Calculated properties

PdCuSn (I4/mmm), (001) surface, 6.8 Å film; DFT-PBEsol; specific surface energy 0.84 J/m^2
Zr2Pd2Ag2InAl (No. 115), V_In×, supercell of 32 atoms; optB88-vdW; density of states N(E) averaged over approximately E_F ± 0.4 eV 0.513 states/eV per atom